Calculated properties

crystal, theory, band offset VBM(Sr2Nb2O7) − VBM(Si) [eV], band offset CBM(Sr2Nb2O7) − CBM(Si) [eV]
Cmc21 Sr2Nb2O7(010) on Fd-3m Si(100), r2SCAN+rVV10 with HSE06 band edges, -3.35, -0.419